Computed values

Task: estimate the r²SCAN result for Ag2MnGaTe4 (Pmn21).
Answer: average volume per atom 31 A^3/atom